Crystal; Symmetry; Case; Method; Remark; Volume [Å³ per atom]
Ni3CuHf4Ge8; I-42m; -; PBEsol; -; 15.6
AgCN (silver cyanide); R3m; -0.5% biaxial strain in the (11-20) plane; PET-OMAD-S+D3(BJ) (machine-learned potential); doubtful: it relaxed to a cell whose proportions differ from the given one's by over 8%; 15.9